When a surface N atom (bonded to 2 Si, and to C of the adsorbate; 0.3 Å below the adsorbate-free surface's top heavy atom) beside intact adsorbed acetic acid on beta-Si3N4 (0001) (clean surface) (adsorbed at a surface density of 0.67 × 10¹⁴ per cm²) is calculated with r²SCAN+rVV10 (remark: the surface is metastable, as it has a lower form; at best metastable, as a reacted form is lower), the length of the shortest nitrogen–silicon bond is 1.65 Å, the longest N–Si bond is 1.77 Å and the N(surface)-C(adsorbate) bond distance is 1.52 Å.